r²SCAN predicts that orthorhombic AuSn (Fddd) (remark: doubtful) has a shortest distance from Au to another atom of 2.821 Å. r²SCAN gives α-PbO2-type magnesium difluoride an energy relative to the rutile structure of 7.55 meV/atom. revTPSS predicts that tetragonal ZrTiV2Si2 (P4mm) (same cell size and shape as ZrTiTa2Si2) has a density of states within about 0.2 eV of the Fermi level of 0.604 states/eV per atom. DFT-LDA gives KAg3ZrSe4 (P-43m) (+0.8% uniaxial strain along [110]) an energy relative to the unstrained cell of -0.021 meV/atom and a uniaxial stress, positive in tension of -0.032 GPa.